Computed values

gray As (under uniaxial strain of -1% in the [11-20] direction) was studied in r²SCAN+D3(BJ), where its mean transverse strain equals 0.541 %.

Within DFT-r2SCAN, In3AlAs2Sb2 in P3m1, trigonal (under uniaxial strain of +1% in the [0001] direction) is found to have a mean transverse strain of -0.218 %.

Within DFT-r2SCAN, Sc2ZnSnO6 in R3, rhombohedral (under uniaxial strain of +2% in the [0001] direction) is found to have a mean transverse strain of -0.464 %.

SnSiGe2 in P3m1, trigonal (under uniaxial strain of +4.5% in the [1-100] direction) was studied in DFT-r2SCAN, where its mean transverse strain equals -0.878 %.

Within DFT-r2SCAN, AlB2-type MnB2 in P6/mmm, hexagonal (under uniaxial strain of -0.75% in the [1-100] direction) is found to have a mean transverse strain of 0.129 %.

lithium niobite (LiNbO2) (under uniaxial strain of +3% in the [11-20] direction) was studied in DFT-r2SCAN, where its mean transverse strain equals -0.540 %.

Within DFT-r2SCAN, BaAu2O4 in I41/a, tetragonal (under uniaxial strain of -1.2% in the [001] direction) is found to have a mean transverse strain of 0.542 %.

Within r²SCAN+rVV10, W3MoSe2Te6 in P3m1, trigonal (under uniaxial strain of +2.4% in the [1-100] direction) is found to have a mean transverse strain of -0.462 %.